Formula & Symmetry & System & Functional & Remark & Result \\
\hline
La-substituted wurtzite Al$_{0.83}$Sc$_{0.17}$N (8.33% cation-site substitution) & - & unstressed, disorder represented by a single Al$_{36}$Sc$_8$La$_4$N$_{48}$ quasirandom cell & r2SCAN+rVV10 & - & mean Bader charge of Al 2.49 e; mean Bader charge of La 1.78 e; mean Bader charge of Sc 1.88 e; mean Bader charge of N -2.33 e \\
gas-phase dissociative electron attachment e⁻ + GaH2(OEt) → GaH(OEt) + H⁻ & - & - & B2GP-PLYP-D3(BJ)//ωB97X-D3(BJ) & not checked against measurements & thermochemical threshold energy at 0 K 2.79 eV \\
Li$_2$BaMg$_2$Ge$_2$ & R$\bar{3}$m & relaxed using the r2SCAN functional & r2SCAN + Boltzmann transport with a constant mean free path & this method missed its lab check; its Fermi surface is small, so slight doping could change this greatly; the bands' parts of the mean Hall coefficient nearly cancel, so unequal scattering could change even its sign & apparent carrier density from the size of the mean Hall coefficient at 295 K 0.104 ×10²² cm⁻³; Hall mobility at 295 K per nm of mean free path 1.97 cm²/(V s) \\
wurtzite Al0.75Sc0.25N with Mg on 6.25% of the cation sites and compensating vacancies on 2.08% of the N sites & - & stress-free, one quasi-random Al33Sc12Mg3N47 cell, single domain & r2SCAN meta-GGA & not checked against measurements & elastic constant C11 300 GPa; elastic constant C12 140 GPa; elastic constant C13 118 GPa; elastic constant C33 221 GPa; elastic constant C44 98 GPa \\
thermal ALD of Ru on Ru(0001) using RuH$_2$(PF$_3$)$_4$ and O$_3$ & - & doses: 10 Pa for 2 s then 100 Pa for 10 s, with 5 s purges & a mean-field microkinetic model on RPBE//rev-vdW-DF2 (worse than guessing on published processes) & this model missed its lab check; no growth of Ru, with solid RuO2 favoured; that may be false, as this functional puts deposition too far uphill & net Ru growth per cycle (100 °C) 0.00 atoms/nm²; net Ru growth per cycle (200 °C) 0.00 atoms/nm²; net Ru growth per cycle (300 °C) 0.00 atoms/nm² \\
sandwich of non-crystalline SiO$_2$ between ruthenium (0001) slabs enriched in oxygen by 1.1 atoms per nm² & - & Ru atom (bonded to 1 O at 2.27 Å and 9 Ru at 2.58 to 2.77 Å; in the electrode's outer plane) in a stack & PBEsol ΔSCF on r2SCAN geometries & atoms' shifts narrowly missed their lab check; one small model of the interface & difference of the Ru 3d binding energy from that of gaseous RuO4 (the solid's counted from the Fermi level, and the gas's from the vacuum level) -14.86 eV; core-level Ru 3d binding-energy shift (relative to the mean line inside the electrode) -0.27 eV; initial-state part of the Ru 3d shift (relative to the mean line inside the electrode) -0.16 eV; final-state (screening) part of the Ru 3d shift (relative to the mean line inside the electrode) -0.11 eV \\
amorphous HfO$_2$ with 6.7 OH groups/nm² & - & surface Hf atom (bonded to 5 O, and to O of the adsorbate; 3.1 Å below the adsorbate-free surface's top heavy atom) beside reacted CO2 (turned into CHO3 (with OH from the slab, on Hf)), at a coverage of 0.84/nm² & PBEsol ΔSCF on r2SCAN+rVV10 geometries & its lab check passed, but had no case like this; one small patch, and a learned potential made the glass; other products may be lower; less sure for a transition metal in a compound & core-level Hf 4f7/2 binding-energy shift (relative to the substrate's own line) 0.44 eV \\
amorphous In-Zn oxide (In:Zn = 1:3) & - & O atom (bonded to 1 In and 3 Zn; 3.59 Å from the defect) at interstitial H (charge -1; as a hydroxyl; nearest metals Zn at 2.4 Å, Zn at 2.4 Å, In at 2.5 Å, In at 2.6 Å and Zn at 3.4 Å) & LAK on r2SCAN geometries & such values missed their lab check; a learned potential made the glass; it may ionize in a larger cell; metals trap two of the electrons, and in HSE06 such forms are almost never as stable as charge +1 & quadrupole coupling C_Q of ¹⁷O -2.77 MHz \\
gaseous CoEt(CO)4 & - & - & ωB97M-V//PBE0-D3(BJ) & - & ground-state spin multiplicity 1 \\
Sn(NMe2)4 adsorbed on hydroxylated monoclinic ZrO2(-111), with 4.5 bridging OH per nm² & - & associative (non-dissociative) adsorption at 0.75 nm⁻² & HSE06-D3//r2SCAN+rVV10 & not checked against measurements; a bond of the surface opens & adsorption energy (negative if bound) -2.39 eV \\
the gas-phase dissociative electron attachment e⁻ + HNC → CN + H⁻ & - & parent molecule: hydrogen isocyanide & r2SCAN-D4//ωB97X-D3(BJ) & not checked against measurements & thermochemical threshold energy at 0 K 4.01 eV \\
bare C54 TiSi$_2$(001) surface & - & reaction Hf(NMe2)4 → Hf(NMe2)3* + NMe2* (Hf(NMe2)4 = tetrakis(dimethylamido)hafnium) at a full inhibitor layer of butanal (bound by butanal → C4H7O* + H*; 3.8 per nm²), less one molecule per cell,, 1.57 nm² supercell & rev-vdW-DF2//r2SCAN+rVV10 & not checked against measurements; the inhibitors move aside, over an unknown barrier; the slab has a lower form & reaction energy (from the separated reactants to the adsorbed products) 0.66 eV \\